{"compound": "thermal ALD cycle Ni(CH₂CHCH₂)₂/purge/HI/purge/H₂/purge for Ni growth on Ni(111)", "system": "doses: 10 Pa for 2 s then 100 Pa for 10 s then 100 Pa for 10 s, with 5 s purges", "method": "a mean-field microkinetic model on optB88-vdW//rev-vdW-DF2 (worse than guessing on published processes)", "remark": "this model missed its lab check; the model has no sink for the precursor's carbon, so any that stays limits growth; no sign that the precursor is stable", "highest temperature of the ALD window, scanned from 50 to 400 °C [°C]": 225}